Calculated properties

formula & space group & theory & atomic volume [Å³ per atom] \\
\hline
CoPdNi2Si4 & Pm & PET-MAD-S 1.6 (machine-learned potential) & 12.5 \\